DFT results

Fe6Ir2RhAu3 in C2/m was studied in DFT (r2SCAN), where its average bond length from Rh to its 12 closest atoms equals 2.733 angstrom and its average bond length from Ir to its 12 closest atoms equals 2.710 angstrom.
Ti4RhAu7 in C2/m was studied in DFT (r2SCAN), where its average bond length from Rh to its 12 closest atoms equals 2.854 angstrom and its average bond length from Au to its 12 closest atoms equals 2.876 angstrom.
AgRhCu<sub>3</sub> in P2/m was studied in DFT-PBEsol, where its average bond length from Rh to its 12 closest atoms equals 2.694 angstrom and its average bond length from Ag to its 12 closest atoms equals 2.702 angstrom.